Simulation summary

r2SCAN+rVV10//rev-vdW-DF2 gives the reaction BH2* → BH* + H* on Ru(10-11) (remark: not checked against measurements) a ΔE_rxn (species adsorbed separately) of -0.45 eV.
rev-vdW-DF2 predicts that the elementary step SiF2CH3* → SiFCH3* + F* over the silicon-terminated (021) facet of C49-phase TiSi2 (axis convention a < c < b) (remark: not checked against measurements) has a ΔE_rxn (species adsorbed separately) of 0.14 eV.
HSE06-D3(BJ)//r2SCAN+rVV10 gives the reaction O-H* + HfCp2Me2 → O-Hf(C5H5)2Me* + CH4 (HfCp2Me2 = bis(cyclopentadienyl)dimethylhafnium) at a full inhibitor layer of butanethiol (bound by BuSH + OH* → C4H9S* + H2O; 3.3 per nm²) on amorphous HfO2 with 6.7 OH per nm² (1.19 nm² cell) (remark: not checked against measurements; a surface atom is drawn up, over an unknown barrier; one patch of a glass that a learned potential made) an energy change of reaction from isolated reactants to adsorbed products of -0.46 eV.
optB88-vdW//r2SCAN+rVV10 predicts that the reaction [C8H17S]* + MoCl5 → Cl* + [C8H17S]MoCl4 at a full inhibitor layer of 1-octanethiol (bound by OctSH + OH* → C8H17S* + H2O; 4.5 per nm²), less one molecule per cell, on amorphous Al2O3 with 7.2 OH per nm² (1.11 nm² cell) (remark: not checked against measurements; in the adsorbed product the ligand only bridges to the surface; one patch of a glass that a learned potential made; the slab has a lower form) has an energy change of reaction from isolated reactants to adsorbed products of -1.41 eV.